Compound, Case, Method, Remark, "ΔG‡(25 °C, largest rise from reactants or any earlier minimum) [kJ mol⁻¹]", log10 of the Eyring rate constant per bond (s⁻¹) at 25 °C and 1 M etchant
the aqueous cleavage of the Si-O bond of Si(OSiH3)(OH)2-OSiH3 (a cluster model of SiO2) by acid hydrolysis with H3O⁺, "no further explicit waters, etchant at 1 mol/L, associative path", DLPNO-CCSD(T)/CBS//B3LYP-D4 plus ωB97M-V/SMD solvation, this method missed its lab check; with so few waters the barrier may be far off, 78.4, -0.9